{"formula": "3C-SiC", "case": "nearest-neighbor V_{Si}–V_{C} pair, 3C polytype, charge -1, spin 1/2, about Cs symmetry, nucleus: Si with 4 C at 1.83 to 1.91 Å, 1.83 Å from the atom with the most spin, mean of 2 alike", "xc": "HSE06 hybrid DFT", "net spin within the atom's Voronoi cell [electrons]": 0.011, "s-orbital spin population in the atom's PAW sphere [electrons]": -0.003, "p-orbital spin population in the atom's PAW sphere [electrons]": -0.007, "d contribution to the site's PAW-sphere spin magnetisation [electrons]": 0.011}
{"formula": "diamond cubic Si", "sg": "Fd-3m", "case": "nearest-neighbor V_{Si}–Sb_{Si} pair, charge -2, spin 1/2, about D3d symmetry, nucleus: Si with 4 Si at 2.36 to 2.38 Å, 3.95 Å from the atom with the most spin, mean of 6 alike", "xc": "r2SCAN on HSE06 geometries", "remark": "probably depends on the cell's size; sensitive to the k-mesh", "net spin within the atom's Voronoi cell [electrons]": 0.010}
{"formula": "monoclinic HfO2", "sg": "P21/c", "case": "interstitial B, charge +2, spin 1/2, about C1 symmetry, nucleus: B with 3 O at 1.44 to 1.48 Å and 3 Hf at 2.60 to 2.71 Å, part of the defect and with the most spin", "xc": "HSE06 hybrid DFT", "remark": "this charge is never the stable one", "net spin within the atom's Voronoi cell [electrons]": 0.501, "s-orbital spin population in the atom's PAW sphere [electrons]": 0.062, "p-orbital spin population in the atom's PAW sphere [electrons]": 0.208}
{"formula": "β-Si3N4", "sg": "P63/m", "case": "Ge on N's site, charge 0, spin 1/2, on the N site with 3 Si at a mean 1.73 Å, about C3h symmetry, nucleus: Si with 4 N at 1.74 to 1.76 Å, 3.37 Å from the atom with the most spin, mean of 6 alike", "xc": "r2SCAN on HSE06 geometries", "remark": "this charge is never the stable one", "net spin within the atom's Voronoi cell [electrons]": 0.001}